Computed values

The reaction Ca-O + NH3 → Ca-NH2 + H-O of one molecule with one Ca-O bond in CaMgSi2O6 in non-crystalline form (site: one bond selected for low TS energy, length: 2.38 Å, attacked Ca neighbours: 5 O, leaving O neighbours: 1 Si + 3 Ca, angles to the bond at O: 112°, 118°, 136°) was studied in r²SCAN on r²SCAN+rVV10 geometries (remark: barely checked against measurements; a learned potential made the glass; other bonds change too; probably about 0.2 eV too low, to judge by coupled cluster on molecules; the search is unsure in glasses with a metal), where its transition-state energy relative to the gas-phase molecule and pristine glass equals 1.11 eV and its energy barrier relative to the most stable pre-reaction complex at the bond equals 0.85 eV. Substitutional iridium on the aluminum site in aluminum nitride (AlN) (total spin moment of 1 μB in the -3 charge state and 0 μB in the -4 charge state) was studied in HSE06 + one-dimensional multiphonon theory (remark: an unsure charge correction; the repulsion is overstated; such values missed their lab check badly, and real capture can be far faster), where its electron trapping cross-section at 300 K, direct multiphonon mechanism, trap charge -3 before capture equals 7.2e-24 cm², its electron trapping cross-section at 450 K, direct multiphonon mechanism, trap charge -3 before capture equals 3.3e-22 cm², its Cn (300 K, direct multiphonon capture, defect charge q = -3 before capture) equals 1.5e-16 cm³/s and its apparent activation energy for thermally activated electron capture, from σn(T) near 300 K, capture at charge -3 equals 0.28 eV. Within PBE0-D3(BJ)/SMD//B3LYP-D4, the cleavage of the Si–N bond of the silicon nitride cluster model SiF3-NHSi(NH2)3 by H3PO4 in aqueous solution (3 additional explicit H₂O, etchant at 1 mol L⁻¹, associative reaction path) (remark: this method missed its lab check) is found to have a ΔG(separated reactants → product complex) at 25 °C of -61.1 kJ mol⁻¹. the reaction Ru(C2H5)Cp(CO)2* → Ru(C2H5)Cp(CO)* + CO* on Ru(0001) precovered with 7.5 NH per nm² (in-plane cell area 1.59 nm²) was studied in r²SCAN+rVV10//rev-vdW-DF2 (remark: the same calculation in rev-vdW-DF2 missed its lab check on clean surfaces' barriers; the layer has a lower arrangement that the search missed), where its energy barrier for the surface reaction from the adsorbed initial state equals 0.07 eV, its Ea,app (from the gas-phase reactant) equals -2.46 eV and its change in transition-state energy from the clean surface, with both energies relative to the gas equals 0.71 eV. Within r²SCAN + a Boltzmann size-effect model, Ta3B4 (Immm) ((001)-oriented single crystal, current direction [100], completely diffuse boundary scattering at the surfaces) (remark: not checked against measurements; its bulk resistivity comes from a calculation that missed its lab check) is found to have a resistivity of a 5 nm wide square wire at 295 K of 24.6 μΩ·cm, a resistivity of a 10 nm wide square wire at 295 K of 15.8 μΩ·cm and a resistivity of a 20 nm wide square wire at 295 K of 11.5 μΩ·cm. the aqueous oxidation of the Si-Si bond of SiF3-SiH2SiH3 (a cluster model of silicon) by HO2⁻ (3 further explicit waters, etchant at 1 mol/L, multistep oxidation) was studied in LC-ωPBE-D3(BJ)/SMD//B3LYP-D4 (remark: this method missed its lab check), where its ΔG(separated reactants → reactant complex) at 25 °C equals 18.5 kJ mol⁻¹, its free-energy difference at 25 °C (first intermediate, an adduct, minus separated reactants) equals -65.9 kJ mol⁻¹, its relative Gibbs energy of TS2 at 25 °C (forming Si–O bond, 3 H transfers, separated reactants = 0) equals -0.4 kJ mol⁻¹, its Gibbs free energy change from the separated reactants to the second intermediate, an adduct, at 25 °C equals -30.9 kJ mol⁻¹, its Gibbs free energy of TS3 (Si-O bond cleavage) relative to the separated reactants at 25 °C equals -29.0 kJ mol⁻¹ and its relative Gibbs energy of intermediate 3 (adduct, 25 °C, separated reactants = 0) equals -57.3 kJ mol⁻¹. An O atom (bonded to 1 Ga and 3 Zn; 2.51 Å from the defect) at an O vacancy with one H 2.2 Å away (charge -1; as H on metal; the missing O was bonded to 2 Ga and 2 Zn; the metals nearest to the vacant site are Ga at 1.4 Å, Ga at 1.6 Å, Zn at 2.1 Å, Zn at 2.6 Å and Zn at 2.7 Å) in amorphous gallium-zinc oxide (1:1 Ga:Zn) was studied in LAK on r²SCAN geometries (remark: such values missed their lab check; a learned potential made the glass; metals trap two of the electrons), where its ¹⁷O quadrupole coupling C_Q (eQV_zz/h) equals 2.78 MHz. Within harmonic transition-state theory on rev-vdW-DF2, the surface step Al(N(CH3)2)F2* → AlF2* + N(CH3)2* on ZrAl3(110) (D023 structure, Al-terminated) (remark: this method missed its lab check on barriers) is found to have a lg(k_fwd/s⁻¹) at 200 °C of 4.7, a lg(k_fwd/s⁻¹) at 300 °C of 6.2, a lg(k_fwd/s⁻¹) at 400 °C of 7.3, a 300 °C reverse rate constant per site at unit coverages, log10(k/s⁻¹) of 6.4 and a log10 γ at 300 °C, γ = reaction probability per gas-surface collision of 0.0. Substitutional tantalum on the carbon site in 4H-silicon carbide (P63mc) (4H structure, tantalum relaxes away from the quasi-cubic carbon site to resemble an interstitial next to a vacancy, net charge +3, 1 × 10^20 defects/cm^3, ignoring scattering by free carriers, mean over all directions) was studied in r²SCAN + T-matrix and Boltzmann transport (remark: this method missed its lab check on dopants that give free carriers; the defect's scattering is probably a little low), where its kL (T = 200 K) equals 135 W/(m K), its kL (T = 400 K) equals 75.6 W/(m K) and its kL (T = 600 K) equals 57.6 W/(m K). the O interstitial near the Al2O3/4H-SiC(0001) interface (5.0 Å into the 4H-SiC from interface 2, the C face, (000-1), of 4H-SiC against Al2O3, bonded to 1 C + 2 Si at charge +2, bonded to 3 Si at charge -2, Fermi level at the VBM of 4H-SiC, against O2 molecules) was studied in r2SCAN meta-GGA (remark: one site in one model; not checked against measurements), where its formation energy, charge state +2 equals 1.33 eV, its formation energy, charge state +1 equals 0.81 eV, its formation energy, charge state 0 equals 0.61 eV and its formation energy, charge state -2 equals 5.19 eV. Substitutional titanium on the dysprosium site in cubic dysprosium oxide (Wyckoff site 8a, coordination number 6 with O ligands, mean distance 2.28 Å, optimal growth conditions for this dopant, elemental-referenced chemical potentials -0.62 eV (Ti) and -1.96 eV (Dy)) was studied in r²SCAN with HSE06 band edges (remark: the guest's 4f shell is frozen; not checked against measurements), where its E_form at the VBM (q = +1) equals -3.00 eV, its E_form at the VBM (q = 0) equals 0.95 eV and its defect formation enthalpy with the Fermi energy at midgap equals -0.27 eV. F on O's site next to La on Hf's site in HfZrO4 (Pc) (polar orthorhombic phase, Hf and Zr in alternate (001) planes, charge +1, spin 1/2, on the O site with 1 Hf and 2 Zr at a mean 2.11 Å, about C1 symmetry, nucleus: Zr with 7 O at 2.02 to 2.29 Å, 4.02 Å from the atom with the most spin) was studied in r²SCAN on HSE06 geometries (remark: a lower, rearranged state exists), where its ⁹¹Zr nuclear quadrupole coupling constant (NQCC) equals 23.4 MHz and its spin-up minus spin-down electron count in the atom's Voronoi cell equals 0.007 electrons. Interstitial sodium in bixbyite indium oxide (charge state +1, free-carrier scattering neglected, defect concentration 1 × 10²⁰ cm⁻³) was studied in HSE06 (partly with r²SCAN force constants) + T-matrix and Boltzmann transport (remark: the same calculation in r2SCAN missed its lab check on dopants that give free carriers; the defect's scattering is probably a little low), where its kL (T = 200 K) equals 19.0 W/(m K), its kL (T = 400 K) equals 8.66 W/(m K) and its kL (T = 600 K) equals 5.92 W/(m K). An O atom (in C4O4W; bonded to C; one of 4 alike) of the adsorbed product of the step W(CO)5* → W(CO)4* + CO* (earlier: W(CO)6 dissociates at its bond to CO) on clean Pt(111) (0.94 nm⁻² coverage) was studied in RPBE ΔSCF on r²SCAN+rVV10 geometries (remark: its lab check passed, but had no case like this; the program warned about the relaxation's electronic state; the product may have lower forms), where its O 1s BE (vs. EF, one-point calibration to experiment) equals 531.59 eV. Al(CH3CH(CH2)CH3)Cl2 adsorbed on Al/Cu-terminated η2-CuAl(001) (axes b < c < a) was studied in detailed balance with unit sticking on rev-vdW-DF2 (remark: this method missed its lab check on binding energies), where its log10(k_des/s⁻¹) at 200 °C equals -5.0, its log10(k_des/s⁻¹) at 300 °C equals -1.0 and its log10(k_des/s⁻¹) at 400 °C equals 1.8. Within HSE06 hybrid DFT, a silicon-on-hafnium antisite defect in zircon-type hafnium silicate (total spin moment of 1 μB in the +1 charge state and 0 μB in the 0 charge state) (remark: the same atoms are lower as another defect; such values missed their lab check) is found to have an emission FWHM at 0 K for electron capture in charge state +1 of 0.61 eV.